Computed values

Within LDA, antiperovskite Cr₃GaN is found to have an electronic DOS in a window of about ±0.2 eV centered on the Fermi energy of 1.007 states/eV per atom. Within PBE+D3(BJ), trigonal NbS₂ (P3̄m1, trigonal) is found to have an electronic DOS in a window of about ±0.2 eV centered on the Fermi energy of 0.537 states/eV per atom and an average electron speed at the Fermi level of 4.874 10⁵ m/s.